## Ni₂Ge (P6̄2m, no. 189)
DFT-PBEsol results
phonon-limited basal-plane resistivity at 300 K: 15.81 micro-ohm cm
phonon resistivity ρ_ph parallel to c at T = 300 K: 11.11 micro-ohm cm
λ: 0.207
electron mean free path at 300 K: 12.11 nm

## Ag3Te2 (P-3m1)
DFT (r2SCAN) results
phonon-limited basal-plane resistivity at 300 K: 30.74 micro-ohm cm
phonon resistivity ρ_ph parallel to c at T = 300 K: 44.80 micro-ohm cm
λ: 0.379
electron mean free path at 300 K: 6.773 nm